DFT results

Compound	Space group	Functional	Remark	Result
NaPbSeI	R3m	PET-MAD-S 1.6 (machine-learned potential)	-	arithmetic mean of the Voigt and Reuss shear moduli 14.13 GPa; E_VRH 35.84 GPa; elastic tensor component C11 46.13 GPa; elastic tensor component C12 16.06 GPa; elastic tensor component C13 17.32 GPa; elastic tensor component C33 39.21 GPa
CrVO4-type gallium(III) phosphate	-	PET-OMAD-S (machine-learned potential)	-	arithmetic mean of the Voigt and Reuss shear moduli 75.23 GPa; E_VRH 183.6 GPa; VRH Poisson's ratio 0.220; longitudinal sound velocity v_l (polycrystalline) 6.914 km/s; transverse wave speed c_T in a polycrystalline solid 4.141 km/s; θ_D from elastic constants 625.1 K
In2GaNAs2	Imm2	PET-OMAD-S (machine-learned potential)	-	arithmetic mean of the Voigt and Reuss shear moduli 31.95 GPa; E_VRH 83.71 GPa; VRH Poisson's ratio 0.310; Vickers hardness (empirical model) 4.825 GPa; longitudinal sound velocity v_l (polycrystalline) 4.398 km/s; transverse wave speed c_T in a polycrystalline solid 2.308 km/s
CdAlBiTe	R3m	PET-OMAD-S (machine-learned potential)	-	arithmetic mean of the Voigt and Reuss shear moduli 17.39 GPa; E_VRH 45.64 GPa; elastic tensor component C11 66.70 GPa; elastic tensor component C12 27.73 GPa; elastic tensor component C13 25.83 GPa; elastic tensor component C33 73.10 GPa
NbCu	Pmmn	PET-MAD-S 1.6 (machine-learned potential)	doubtful: it relaxed to a cell whose proportions differ from the given one's by over 8%	arithmetic mean of the Voigt and Reuss shear moduli 40.10 GPa; E_VRH 110.8 GPa; VRH Poisson's ratio 0.381; longitudinal sound velocity v_l (polycrystalline) 4.943 km/s; transverse wave speed c_T in a polycrystalline solid 2.166 km/s; θ_D from elastic constants 293.9 K
strontium monoaluminate	P21/m	SevenNet-0 (machine-learned potential)	-	arithmetic mean of the Voigt and Reuss shear moduli 74.90 GPa; E_VRH 190.0 GPa; max. Γ phonon freq. (computed cell) 654.5 1/cm; VRH Poisson's ratio 0.268; longitudinal sound velocity v_l (polycrystalline) 7.453 km/s; transverse wave speed c_T in a polycrystalline solid 4.193 km/s
intermetallic Cu7Ag	Fm-3m	GFN1-xTB (tight binding)	-	arithmetic mean of the Voigt and Reuss shear moduli 23.41 GPa; E_VRH 64.13 GPa; elastic tensor component C11 102.0 GPa; elastic tensor component C12 72.13 GPa; elastic tensor component C44 31.60 GPa; VRH Poisson's ratio 0.370
intermetallic LaNiSn	P63/mmc	PET-OMat-S (machine-learned potential)	-	arithmetic mean of the Voigt and Reuss shear moduli 10.64 GPa; E_VRH 30.23 GPa; elastic tensor component C11 95.92 GPa; elastic tensor component C12 88.43 GPa; elastic tensor component C13 58.20 GPa; elastic tensor component C33 54.39 GPa
CsRbLiInH6	P3m1	PET-OMat-S (machine-learned potential)	-	arithmetic mean of the Voigt and Reuss shear moduli 8.79 GPa; E_VRH 22.07 GPa; elastic tensor component C11 28.40 GPa; elastic tensor component C12 10.41 GPa; elastic tensor component C13 1.25 GPa; elastic tensor component C33 54.61 GPa
SrZnPdGe2 (strontium zinc palladium germanide)	I-4m2	PET-MAD-S 1.6 (machine-learned potential)	-	arithmetic mean of the Voigt and Reuss shear moduli 35.35 GPa; E_VRH 91.68 GPa; elastic tensor component C11 129.8 GPa; elastic tensor component C12 32.28 GPa; elastic tensor component C13 58.04 GPa; elastic tensor component C33 121.8 GPa
intermetallic KSrHgBi	F-43m	PET-MAD-S 1.6 (machine-learned potential)	-	arithmetic mean of the Voigt and Reuss shear moduli 15.25 GPa; E_VRH 37.77 GPa; elastic tensor component C11 47.25 GPa; elastic tensor component C12 12.45 GPa; elastic tensor component C44 13.97 GPa; VRH Poisson's ratio 0.238
gallium orthovanadate	F-43m	PET-OMat-S+D3(BJ) (machine-learned potential)	-	arithmetic mean of the Voigt and Reuss shear moduli 18.26 GPa; E_VRH 51.28 GPa; elastic tensor component C11 103.6 GPa; elastic tensor component C12 82.00 GPa; elastic tensor component C44 25.94 GPa; VRH Poisson's ratio 0.404
Ir2Rh	Immm	PET-OMAD-S (machine-learned potential)	-	arithmetic mean of the Voigt and Reuss shear moduli 233.3 GPa; E_VRH 574.4 GPa; VRH Poisson's ratio 0.231; longitudinal sound velocity v_l (polycrystalline) 5.852 km/s; transverse wave speed c_T in a polycrystalline solid 3.461 km/s; θ_D from elastic constants 475.3 K
Tl4H4Te3Se	P1	SevenNet-l3i5+D3(BJ) (machine-learned potential)	-	arithmetic mean of the Voigt and Reuss shear moduli 4.68 GPa; E_VRH 12.94 GPa; max. Γ phonon freq. (computed cell) 4019 1/cm; VRH Poisson's ratio 0.382; longitudinal sound velocity v_l (polycrystalline) 1.964 km/s; transverse wave speed c_T in a polycrystalline solid 0.857 km/s
YAgZrS4 (yttrium silver zirconium sulfide)	Imma	PET-OMAD-S+D3(BJ) (machine-learned potential)	-	arithmetic mean of the Voigt and Reuss shear moduli 21.01 GPa; E_VRH 57.74 GPa; VRH Poisson's ratio 0.374; longitudinal sound velocity v_l (polycrystalline) 4.821 km/s; transverse wave speed c_T in a polycrystalline solid 2.160 km/s; θ_D from elastic constants 259.2 K
Cs4K2Rb2Se3S	Fmm2	PBEsol	-	arithmetic mean of the Voigt and Reuss shear moduli 5.48 GPa; E_VRH 14.68 GPa; max. Γ phonon freq. (computed cell) 149.2 1/cm; formation energy referenced to the P-4m2 phases of Cs2KRbS2 and Cs2KRbSe2 1.562 meV/atom; VRH Poisson's ratio 0.339; longitudinal sound velocity v_l (polycrystalline) 2.575 km/s
BeCdGeO4	I-4	MACE-MPA-0+D3(BJ) (machine-learned potential)	-	arithmetic mean of the Voigt and Reuss shear moduli 46.64 GPa; E_VRH 120.2 GPa; elastic tensor component C11 176.5 GPa; elastic tensor component C12 85.44 GPa; elastic tensor component C13 70.50 GPa; elastic tensor component C33 98.46 GPa
KRbNaInF6	F-43m	PET-MAD-S 1.6 (machine-learned potential)	-	arithmetic mean of the Voigt and Reuss shear moduli 23.23 GPa; E_VRH 59.43 GPa; max. Γ phonon freq. (computed cell) 525.1 1/cm; VRH Poisson's ratio 0.279; longitudinal sound velocity v_l (polycrystalline) 4.390 km/s; transverse wave speed c_T in a polycrystalline solid 2.429 km/s
NaGeP	R3m	SevenNet-l3i5+D3(BJ) (machine-learned potential)	-	arithmetic mean of the Voigt and Reuss shear moduli 24.36 GPa; E_VRH 62.39 GPa; elastic tensor component C11 100.9 GPa; elastic tensor component C12 39.87 GPa; elastic tensor component C13 24.32 GPa; elastic tensor component C33 63.74 GPa
Co2P2SeS	P21	PET-OMat-S+D3(BJ) (machine-learned potential)	-	arithmetic mean of the Voigt and Reuss shear moduli 120.9 GPa; E_VRH 290.0 GPa; max. Γ phonon freq. (computed cell) 454.4 1/cm; formation energy referenced to the P213 phases of CoPS and CoPSe 14.89 meV/atom; VRH Poisson's ratio 0.199; longitudinal sound velocity v_l (polycrystalline) 7.326 km/s
Ca4Pd4LiZn	C2/m	PET-OMat-S (machine-learned potential)	-	arithmetic mean of the Voigt and Reuss shear moduli 22.78 GPa; E_VRH 59.55 GPa; VRH Poisson's ratio 0.307; longitudinal sound velocity v_l (polycrystalline) 4.053 km/s; transverse wave speed c_T in a polycrystalline solid 2.140 km/s; θ_D from elastic constants 254.3 K
intermetallic Zn2AuCu	P4/mmm	MACE-MPA-0 (machine-learned potential)	-	arithmetic mean of the Voigt and Reuss shear moduli 20.95 GPa; E_VRH 59.21 GPa; elastic tensor component C11 115.2 GPa; elastic tensor component C12 112.8 GPa; elastic tensor component C13 110.0 GPa; elastic tensor component C33 130.0 GPa
SrCaW2O8 (strontium calcium tungsten oxide)	I-4	MACE-MPA-0+D3(BJ) (machine-learned potential)	-	arithmetic mean of the Voigt and Reuss shear moduli 19.62 GPa; E_VRH 53.95 GPa; max. Γ phonon freq. (computed cell) 864.9 1/cm; formation energy referenced to the I41/a phases of SrWO4 and CaWO4 8.284 meV/atom; VRH Poisson's ratio 0.375; longitudinal sound velocity v_l (polycrystalline) 4.016 km/s
GaAl2PAs2	I-4m2	GFN1-xTB (tight binding)	-	arithmetic mean of the Voigt and Reuss shear moduli 32.04 GPa; E_VRH 82.55 GPa; elastic tensor component C11 115.3 GPa; elastic tensor component C12 30.51 GPa; elastic tensor component C13 50.60 GPa; elastic tensor component C33 91.30 GPa